Computed values

Calculations on RbMnSb (space group P4/nmm) with DD-RSH-CAM yield a magnetic moment of 0.00 μB/atom.
With hybrid DFT (HSE06), we obtain for tetragonal Ti₄AuTl₃ (space group P4/mmm, No. 123) a density of states N(E) averaged over approximately E_F ± 0.2 eV of 0.642 states/eV per atom.
Calculations on tetragonal PtLi₈ (space group I4/mmm, No. 139) with PET-OMat-S (machine-learned potential) (remark: without LO-TO splitting) yield a highest-frequency Γ mode without LO–TO splitting of 405 cm^-1.
Calculations on Mn4SSe3 (space group Amm2) with DFT (PBEsol) (remark: not the ground state) yield a V/N of 23.5 Å³ per atom.